Calculated properties

RPBE at r2SCAN's lattice predicts that Zr-site Y next to O-site C in monoclinic ZrO2 (charge +2, at a 3-fold site of O, C1 symmetry) has a mean separation of the defect's carbon atom from 2 neighbouring oxygen atoms of 1.396 Å.

r2SCAN+rVV10 gives the etch step I(g) → I (on the site's own Ge), with none of the surface's bonds parted (the first reaction of I• near the Ge-Ge back bond of (*Ge)3GeI) on Ge(111) with one H on each top Ge atom (1.25 nm² cell) (remark: its electronic state is in doubt; the saddle may be that of another motion) a Ge-I separation at the saddle point (bond formed in the reaction) of 3.09 Å and a lower bound on the magnitude of the transition-state imaginary frequency of 29 cm⁻¹.

HSE06 ΔSCF on r2SCAN+rVV10 geometries predicts that a surface O atom (bonded to 4 Zn; 0.2 Å below the adsorbate-free surface's top heavy atom) beside the adsorbed product of the step Si2Cl6 → SiCl3* + SiCl3* (SiCl3 = trichlorosilyl) on bare wurtzite ZnO(10-10) surface (coverage 0.75 per nm²) (remark: its lab check passed, but had no case like this; the product may have lower forms) has an O 1s core-level binding energy (CLBE, from the surface's pre-adsorption vacuum level, aligned to one measured peak) of 534.78 eV and an O 1s relative binding energy (substrate line set to zero) of -0.59 eV.

r2SCAN molecular dynamics predicts that the O PKA in Si2N2O (sinoite structure, axes c < b < a, bonded to 2 Si, 200-atom cell at 0 K, kicked about 3° off the line of one of its bonds, towards that neighbour, 3° from pointing at a bonded neighbour, 84° from the c axis, on a line that passes 0.1 Å from the Si atom 1.6 Å ahead, one trajectory after a recoil of 51.4 eV) has a number of surviving N vacancies of 0.00, a number of surviving O vacancies of 1, a number of surviving Si vacancies of 1, a number of displaced atoms remaining (interstitial, off-site or antisite) of 7, a number of atoms relocated to another lattice site of their own species of 0.00 and a final distance of the primary recoil atom from its original lattice site of 3.6 Å.

rev-vdW-DF2 predicts that the reaction Al(CH3CH(CH2)CH3)2* + TiI4* → Al(CH3CH(CH2)CH3)2I* + TiI3* on Al-terminated Al3Ti(110) (remark: this method puts whole depositions too far uphill) has a ΔEr (each adsorbed species calculated separately) of 0.05 eV.

r2SCAN+rVV10 gives the ligand transfer F* + SiCl4 → Cl* + SiFCl3, which hands Cl to a top Ga atom (originally bonded to 5 F; already with 1 Cl in place of as many F) on GaF3(01-12) at its fivefold site (2.01 nm² cell) (remark: not checked against measurements; other bonds change too; the ligand ends on another atom) a ΔE (separated reactants → separated products) of -0.91 eV and a product desorption energy of 0.36 eV.

RPBE//rev-vdW-DF2 predicts that SiHCl3 on the Ni-terminated (100) surface of δ-Ni2Si (axes b < a < c) bearing 5.7 CO species per nm² (1.05 nm² cell) (remark: the same calculation in rev-vdW-DF2 missed its lab check on clean surfaces; the layer rearranges into a higher form than its reference, and a lower one may exist; it may split as it lands) has an adsorption energy (negative values indicate binding) of 0.82 eV.

PBE0-D3(BJ)//ωB97X-D3(BJ) gives an intermediate of the gas-phase oxidative addition MoHCp(CO)2 + CH4 → MoH2(CH3)Cp(CO)2 (singlet, with both the old and the new bonds, off the path) (remark: not checked against measurements) a H(298 K) − ΣH(free reactants, 298 K) of -44.9 kJ mol⁻¹.

HSE06 ΔSCF on r2SCAN geometries predicts that a Zn atom (with a share of the trapped electrons; neighbours O at 2.03, 2.03 and 2.04 Å; nearest metal Zn at 2.67 Å; 1.66 Å from the defect) at an O vacancy with one H 3.4 Å away (charge -1; as H on metal; the missing O was bonded to 1 Ga and 2 Zn; the metals nearest to the vacant site are Zn at 1.6 Å, Zn at 1.7 Å, Zn at 2.1 Å, Zn at 2.2 Å and Zn at 3.3 Å) in amorphous In-Ga-Zn oxide (In:Ga:Zn = 1:1:4) (remark: not checked against measurements; a learned potential made the glass; it may ionize in a larger cell; metals trap two of the electrons, and in HSE06 such forms are almost never as stable as charge +1; includes a lasting rearrangement of the glass; without the cell's charged background, about 0.2 eV higher per unit of positive charge) has a zinc 2p core-level binding energy minus its mean value in the film without defects of -0.09 eV.

r²SCAN gives magnesium and molybdenum co-doped ZrO2, monoclinic P21/c polymorph, 3.12% and 3.12% of cation sites respectively (stress-free, one quasi-random Zr30MgMoO64 cell) (remark: not checked against measurements) an energy relative to the polar orthorhombic Pca2_1 phase of -47.7 meV per formula unit.

LAK on r2SCAN geometries predicts that an O atom (bonded to 3 In and 1 Zn; 3.92 Å from the defect) at two interstitial H from a split H2 (charge 0; as one H on metal and a hydroxyl; the metals nearest to either H are In at 1.8 Å, Zn at 2.3 Å, Zn at 2.4 Å, In at 2.8 Å and In at 2.8 Å) in amorphous In-Zn-O with In:Zn = 5:1 (remark: such values missed their lab check; a learned potential made the glass) has a ¹⁷O QCC (C_Q) of -1.94 MHz.

HSE06 on r2SCAN+rVV10 geometries gives zb-AlN:Sr,Ti with Sr on 12.5% and Ti on 12.5% of cation sites (stress-free, one quasi-random Al36Sr6Ti6N48 cell) (remark: this method missed its lab check) a computed band gap (counting any defect levels) of 2.45 eV.

r2SCAN+rVV10 predicts that zinc-blende GaN doped with 18.8% Ca on the cation sublattice and compensated by 6.25% vacancies on the N sublattice (stress-free, one quasi-random Ga39Ca9N45 cell) has an average effective coordination number of Ga of 3.8, a mean interatomic distance from Ga to its bonded neighbors of 1.941 Å, an average effective coordination number of Ca of 3.3, a mean interatomic distance from Ca to its bonded neighbors of 2.265 Å, an average effective coordination number of N of 3.5 and a mean interatomic distance from N to its bonded neighbors of 1.954 Å.

r2SCAN+rVV10 on rev-vdW-DF2 geometries predicts that an ordered monolayer of the carboxylic acid C5H10O2 (R-COOH → RCOO* + ½ H2, R = butyl) on clean Cu(110) single-crystal surface (remark: this kind of calculation missed its lab check) has a surface density that minimises the energy per adsorbed molecule (3.72, 4.46 and 5.58 compared) of 4.46 molecules/nm².

r2SCAN+rVV10 gives a surface Co atom (bonded to 7 Si, and to I of the adsorbate; 0.5 Å below the adsorbate-free surface's top heavy atom) beside reacted HfI4 (split into HfI3 (on Co and Si) and I (on Co and Si)) on bare CoSi2(111), ending in a Si-Co-Si trilayer (coverage 0.91 per nm²) (remark: other products may be lower) a shortest Co–Si bond length of 2.27 Å, a length of the longest cobalt–silicon bond of 2.36 Å and a distance from surface Co to the bonded I atom of the adsorbate of 2.66 Å.

LAK on r2SCAN geometries predicts that a Ga atom (bonded to 5 O; 3.70 Å from the defect) at an O vacancy with one H 3.9 Å away (charge +1; as H on metal; the missing O was bonded to 1 In and 3 Zn; the metals nearest to the vacant site are Zn at 2.0 Å, Zn at 2.1 Å, Zn at 2.4 Å, In at 2.5 Å and In at 3.0 Å) in amorphous 3:1:1 indium-gallium-zinc oxide (remark: such values missed their lab check; a learned potential made the glass) has a ⁷¹Ga quadrupole coupling C_Q (eQV_zz/h) of 15.0 MHz.